Calculated properties

When CuSc2O3(TeO3) (Pca21) is calculated with r2SCAN+rVV10, the volume is 12 Å³ per atom.

When Mn9Rh9C2 (P42/m) is calculated with r²SCAN, the net magnetic moment is 2.0 μB per atom.

When Ru2Mn (Cmcm) is calculated with r²SCAN, the shear modulus is 119 GPa and the Young's modulus is 302 GPa.

When Cu2Mg5As4 (P-4m2) is calculated with r²SCAN, the density is 4.47 g/cm³, the energy above competing phases is 77 meV/atom, the cohesive energy is 3.06 eV/atom and the states at Fermi level is 0.12 per eV per atom.

When VMnZn3N4 (C2) is calculated with r²SCAN, the net magnetic moment is 0.0 μB per atom.

When Cr2Si (P31m) is calculated with r²SCAN, the density is 5.53 g/cm³, the energy above competing phases is 83 meV/atom, the cohesive energy is 3.99 eV/atom and the states at Fermi level is 0.48 per eV per atom.

When CuAgSF6 (P1) is calculated with r2SCAN+rVV10, the net magnetic moment is 0.0 μB per atom.

When IrBa2O5 (Pnma) is calculated with r²SCAN, the volume is 15 Å³ per atom.